Compound & Space group & Theory & Remark & Energy of mixing from PbF3 and PbCl3 in the Fm-3m structure [meV/atom] \\
\hline
tetragonal Pb$_{2}$Cl$_{5}$F & I4mm & PET-MAD-S 1.6 (machine-learned potential) & doubtful: the cell and its end members may not have kept one structure & -2.766 \\
tetragonal Pb$_{2}$ClF$_{5}$ & I4mm & HISS & doubtful: it includes the strain energy of another functional's geometry & -2.123 \\
tetragonal PbCl$_{2}$F & I4/mmm & HSE06 & doubtful: the cell and its end members may not have kept one structure & -7.891 \\